Computed values

formula, space group, functional, result
NOTi2, P4/mmm, r2SCAN, volume 9.6 Å³/atom
Mo15Se19, R-3c, r2SCAN, mean Bader charge (Mo) 0.84 e; mean Bader charge (Se) -0.66 e
V2CrCo3Ga2, Pn-3m, r2SCAN, "electrons per atom (filled shells, Ga 4s) 1.2; band centre from the Fermi level (filled shells, Ga 4s) -7.77 eV; electrons per atom (filled shells, Ga 4p) 2.7; band centre from the Fermi level (filled shells, Ga 4p) -3.64 eV"
CrO4Tl2, C2/m, r2SCAN with spin–orbit coupling, valence spin splitting 0.00 meV; valence spin splitting coefficient α 0.00 eV Å; conduction spin splitting 0.00 meV; conduction spin splitting coefficient α 0.00 eV Å
TaNbCo2Sn2, Pm, r2SCAN shifted to the HSE06 gap, refractive index at 589 nm (at 10° from a) 6.38; refractive index at 589 nm (along b) 6.38; refractive index at 589 nm (nearly perpendicular to the ab plane) 6.41
Cs3La3ZrSe8, R-3m, r2SCAN+rVV10, quadrupole coupling size (La) 33.4 MHz; highest NQR line (La) 7.17 MHz; field gradient Vzz (Zr) 0.56 ×10²¹ V/m²; field gradient's asymmetry (Zr) 0.00; quadrupole coupling size (Zr) 2.38 MHz; highest NQR line (Zr) 0.714 MHz
NiRh4SnZn2, P4/mmm, r2SCAN, states at the Fermi level 0.24 per eV per atom
InAl2F9, P321, r2SCAN with spin–orbit coupling, r2SCAN gap with the coupling 6.34 eV
O12P4V, C2/c, HSE06, computed least direct gap 2.79 eV
GeLaNRh2, Cmcm, r2SCAN, bulk modulus 168 GPa
CuAuSe3S, P21/m, r2SCAN, mean Bader basin volume (Cu) 14.0 Å³; mean Bader basin volume (Au) 22.2 Å³; mean Bader basin volume (Se) 24.1 Å³; mean Bader basin volume (S) 21.8 Å³
Cl8O3P2Sn, P-1, r2SCAN+rVV10, electron mass (at 18° from a) 0.96 m_e; electron mass (at 34° from the normal to the ac plane) 1.1 m_e; electron mass (at 30° from c) 1.4 m_e